DFT results

Calculations on Co2RhAl (P4/mmm) with PBEsol (remark: without LO-TO splitting) yield a top zone-centre optical mode of 352 1/cm.

With PBEsol, we obtain for Lu2Cu2SrPbS6 (Amm2, no. 38) (remark: without LO-TO splitting) a top zone-centre optical mode of 305 1/cm.

Calculations on PdNi2AuIn6 (Pm, no. 6) with SevenNet-0 (machine-learned potential) (remark: without LO-TO splitting) yield a top zone-centre optical mode of 171 1/cm.

With PET-OMat-S (machine-learned potential), we obtain for Cs8SeSTe2 (P2/m) (remark: without LO-TO splitting) a top zone-centre optical mode of 124 1/cm.

Calculations on Au2NiSn (P4/mmm, no. 123) with SevenNet-l3i5 (machine-learned potential) (remark: without LO-TO splitting) yield a top zone-centre optical mode of 148 1/cm.

With GFN1-xTB (tight binding), we obtain for SiSn (P63mc, no. 186) ((0001)-plane biaxial strain: +1%) (remark: without LO-TO splitting) a top zone-centre optical mode of 356 1/cm.

With MACE-MPA-0 (machine-learned potential), we obtain for InGa4P3Sb2 (Imm2, no. 44) (remark: without LO-TO splitting) a top zone-centre optical mode of 327 1/cm.

Calculations on La2Y4Li5Cu (I4/mmm, no. 139) with SevenNet-l3i5 (machine-learned potential) (remark: without LO-TO splitting) yield a top zone-centre optical mode of 277 1/cm.

Calculations on NbMo2Pt2Si6 (Cm) with PET-OMat-S (machine-learned potential) (remark: without LO-TO splitting) yield a top zone-centre optical mode of 380 1/cm.

Calculations on ScCuAl4Ge2 (R-3m, no. 166) with PBEsol (remark: without LO-TO splitting) yield a top zone-centre optical mode of 316 1/cm.

Calculations on WMo8 (I4/mmm, no. 139) with PET-OMat-S (machine-learned potential) (remark: without LO-TO splitting) yield a top zone-centre optical mode of 255 1/cm.

With EAM (force field), we obtain for Ta4Au (Fmmm, no. 69) (remark: doubtful: it relaxed to a cell whose proportions differ from the given one's by over 8%; without LO-TO splitting) a top zone-centre optical mode of 162 1/cm.